Simulation summary

At the level of a mean-field microkinetic model on rev-vdW-DF2 (worse than guessing on published processes), Rh thermal ALD process CpRh(CO)2/H2O on Rh(100) (doses: 10 Pa for 2 s then 100 Pa for 10 s, with 5 s purges) (remark: this model missed its lab check; the precursor already loosens a ligand as it lands; the model has no sink for the precursor's carbon, so any that stays limits growth; no sign that the precursor is stable; saturation is unsure, as dense layers rebuild the surface; rests on which adsorbates are assumed to crowd each other; the precursor may go on decomposing, so the real window may end far lower; the film may be impure) shows a top of the ALD temperature window over a 50 to 400 °C sweep of 400 °C.